1. Al4 B1 In1 N6 (P3m1): PBEsol volumetric mass density 4.179 g/cc, mean nearest-neighbor separation 1.829 Å, cell parameter a 3.101 Å, unit cell dimension c 15.16 Å, avg. NN distance at the B site (4 neighbors) 1.772 Å
2. ordered Hf₀.₅Ti₀.₅O₂ (P4̄m2): revTPSS V/N 10 Å^3/atom
3. Ca2 Co1 Lu1 O5 (Ima2): r2SCAN magnetization M 0.0 Bohr magnetons per atom
4. ordered Cd₀.₅Zn₀.₅WO₄ (P2): SevenNet-l3i5 (machine-learned potential) softest optical mode frequency at q = 0 (negative if unstable) 74.28 cm^-1